Crystal, Space group, Case, Method, Remark, Result, lab value
tetragonal TlInSe2, I4/mcm, -, r²SCAN, -, calculated band gap 0.85 eV, "band gap 1.22 eV (single crystal, 300 K, indirect)"
monoclinic Sc3HfZr2FeTe2, Pm, -, MACE-MPA-0 (machine-learned potential), -, bulk modulus 76 GPa, -
monoclinic In2AlBP4, Cm, -, r²SCAN, -, bulk modulus 83 GPa, -
AlB2-type ScB2(11-20), -, 10.9 Å thick layer, AM05, doubtful, density of states within about 0.2 eV of the Fermi level 0.368 states/eV per atom, -
ScVC2, R-3m, "(11-20) surface, 6.1 Å film", RPBE, -, work function 3.20 eV, -
rhombohedral GaAlNP, R3m, "neutral P vacancy (V_P), 28 atoms per supercell", LDA, -, calculated gap between filled and empty levels 0.000 eV, -
NaAlSi, -, "(100) film, about 8 Å thick, with Zn for the outermost Al", PBE+D3(BJ), doubtful, density of states within about 0.2 eV of the Fermi level 0.629 states/eV per atom, -
InAlAsSb, R3m, "neutral Al-on-In antisite, 28-atom cell, from the pure elements", PBE+D3, doubtful: it includes the strain energy of another functional's geometry, defect formation energy -0.37 eV, -
Se, P3121, "P substituting for Se, under -0.8% of biaxial strain in the (0001) plane, 1 in 27", PET-OMat-S (machine-learned potential), -, substitution energy 0.53 eV, -
rhombohedral Ag(0001), R-3m, 14.6 Å thick layer, GGA-PBE, -, mean distance to the nearest neighbour 2.913 Å; distance between the film's outermost nuclei 11.97 Å; shortest distance between two atoms 2.913 Å, -
3C-SiC, F-43m, "Bi substituting for Si (Bi_Si), sublattice concentration 1/27", r²SCAN, doubtful: it includes the strain energy of another functional's geometry, substitution energy 6.24 eV, -
GeSi5N8, Pm, "Al substituting for Si (site 4 of 5), 20% Al", PBE+D2, doubtful, net spin moment of the cell 0.324 μB; largest spin moment on one atom 0.136 μB, -